Calculated properties

At the PBEsol level, the band of the bend of OH bonded to Si (mixed with the Si-O stretch of OH bonded to Si; motion of the slab's own bonds; one mode per cell) at the reacting site after the step O-MoOCl3* + H2S → O-MoOCl2(SH)* + HCl (earlier: MoOCl4 binds at O-H and loses Cl as HCl) on α-cristobalite SiO2(101) with a single-silanol density of 4.9 nm⁻² (cell area 1.6 nm²) (remark: such values missed their lab check in r2SCAN+rVV10; the product may have lower forms; less sure, as it couples to atoms that were held) shows a harmonic wavenumber of 845 cm-1.